Crystal	Symmetry	Case	Functional	Result
InAu3Mg4	P4/mmm, tetragonal	-	rSCAN	N(E) within ~0.2 eV of EF 0.289 states/eV per atom
HfGe2	Cmcm	-1.5% uniaxial strain along [100]	r²SCAN	N(E) within ~0.2 eV of EF 0.277 states/eV per atom; energy relative to the unstrained structure 2.111 meV/atom; uniaxial normal stress (compression negative) -2.598 GPa
Ge3Si3C4	R3m	at 2 GPa	DFT-LDA	N(E) within ~0.2 eV of EF 0.210 states/eV per atom
ZrHfB2	P4/mmm, tetragonal	-	r²SCAN	N(E) within ~0.2 eV of EF 0.548 states/eV per atom; average electron speed at the Fermi level 6.865 10⁵ m/s
Ga2Ir2Mg	P4/mbm, tetragonal	external pressure of 3 GPa	DFT-LDA	N(E) within ~0.2 eV of EF 0.239 states/eV per atom
PtSeTe	P3m1	-	rev-vdW-DF2	N(E) within ~0.2 eV of EF 0.460 states/eV per atom
Bi2CdHf6	P-62m, hexagonal	-	DFT-LDA	N(E) within ~0.2 eV of EF 0.559 states/eV per atom
ScNi4Zn	F-43m	-	OFR2	N(E) within ~0.2 eV of EF 0.606 states/eV per atom